First-principles data

DFT (PBEsol) gives NbAlScLiO6 (space group Pm, #6) (remark: doubtful) a hole mass (harmonic mean over directions) of 4.891 m_e.
DFT (PBE) predicts that GaInN2 (space group Pmn21, #31) (+2% (001) biaxial strain) (remark: doubtful: the gap is so narrow that the bands may be inverted) has a hole mass (harmonic mean over directions) of 0.121 m_e.
DFT (PBEsol) predicts that HfZrO4 (space group Pc) has a hole mass (harmonic mean over directions) of 1.931 m_e.
DFT (PBE) gives Hf2In2O7 (space group C2/m, #12) (at p = 5 GPa) (remark: doubtful) a hole mass (harmonic mean over directions) of 2.285 m_e.
DFT (r2SCAN) predicts that TiHf3O8 (space group Cmmm, #65) (remark: doubtful) has a hole mass (harmonic mean over directions) of 0.697 m_e.
DFT (LDA) predicts that HgLi2Si2O6 (space group R-3, #148) (remark: doubtful) has a hole mass (harmonic mean over directions) of 2.622 m_e.
vdW-DF-C09 predicts that Sc3YLa2O9 (space group P-3m1, #164) has a hole mass (harmonic mean over directions) of 1.065 m_e.
DFT (PBEsol) gives Pb4Se3Te (space group C2/m, #12) (+1.5% biaxial strain in (100), no Poisson relaxation) (remark: doubtful) a hole mass (harmonic mean over directions) of 0.117 m_e.